Simulation summary

compound	space group	method	result
LaTa2O6	C2/m	DFT-r2SCAN	formation energy -3.24 eV/atom
Sc4In3Si	Pmm2	DFT-r2SCAN	electrons per atom (filled shells, Si 3p) 3.2; band centre from the Fermi level (filled shells, Si 3p) -2.59 eV
RhIr2Cu	C2/m	DFT-r2SCAN	elastic constant (C46) 33.4 GPa
LaRhPd4	Cmmm	DFT-r2SCAN	unscreened plasma energy of free electrons 4.64 eV; least unscreened plasma energy over polarisations 3.69 eV; lowest plasmon 7.96 eV; plasmonic quality −ε1/ε2 at 633 nm 0.24; sunlight absorbed by an opaque piece 37 %; daylight through a 10 nm film 22 %
Tl2NpF6	P42/mnm	r2SCAN+U	formation energy -3.04 eV/atom
Tl3Ni2F7	Cmmm	r2SCAN+U+rVV10 shifted to the HSE06 gap	refractive index at long wavelengths 1.91; electronic permittivity 3.66; refractive index at 589 nm 1.96; birefringence at long wavelengths 0.051; birefringence at 589 nm 0.062; Abbe number 26
InTeAt	P21/c	r2SCAN+rVV10	nearest neighbours (In–Te) 2.80 Å; nearest neighbours (In–At) 2.81 Å
Rb2ThRe2N6	C2/m	DFT-r2SCAN	volume 20.0 Å³/atom
AgPtAsS2	Cmc21	DFT-r2SCAN	bulk over shear modulus 4.10; longitudinal sound speed 4.22 km/s; transverse sound speed 1.81 km/s; mean sound speed 2.05 km/s; Debye temperature 227 K; minimum lattice thermal conductivity 0.60 W/(m K)
Sr2Mg4Sn3Ge	P-4m2	DFT-r2SCAN	unscreened plasma energy of free electrons 4.32 eV; least unscreened plasma energy over polarisations 0.76 eV; lowest plasmon 11.85 eV; sunlight absorbed by an opaque piece 48 %; daylight through a 10 nm film 24 %; width of hyperbolic range 1.04 eV
Bi6AtO12	R-3	r2SCAN+rVV10	electrons per atom (filled shells, O 2p) 5.0; band centre from the valence band top (filled shells, O 2p) -2.76 eV
Y2NiRh	P4/mmm	DFT-r2SCAN	plasma frequency 5.32 eV; rms Fermi velocity 6.16 ×10⁵ m/s; resistivity times mean free path 11.3 ×10⁻¹⁶ Ω m²; lowest plasma frequency 4.71 eV; highest plasma frequency 5.60 eV; resistivity times mean free path along best axis 10.7 ×10⁻¹⁶ Ω m²